First-principles data

Crystal; Method; Remark; Lowest hopping diffusion barrier [eV]
one Ru adatom on 0.25 ML Cl/Cu(111); r²SCAN+rVV10; "not checked against measurements; the search for paths was incomplete; the adatom is metastable, as it's lower once it enters or rearranges the surface; the added element's arrangement is assumed"; 0.401
lone Pb ad-atom on Al(111); r²SCAN+rVV10; this method missed its lab check on barriers; 0.032